First-principles data

BN (space group F-43m), Be on B's site next to Be on B's site, charge -1, spin 1/2, about C2v symmetry, nucleus: B with 4 N at 1.53 to 1.57 Å, 2.95 Å from the atom with the most spin, mean of 4 alike by HSE06 (remark: in a test radical the isotropic part was over 25% off the all-electron value) -> boron-11 hyperfine tensor eigenvalue closest to zero -4.22 MHz, intermediate-magnitude principal value of A(¹¹B) -5.52 MHz, boron-11 HFC principal value (largest in magnitude) -6.40 MHz, core polarisation term of the ¹¹B isotropic HFCC 0.52 MHz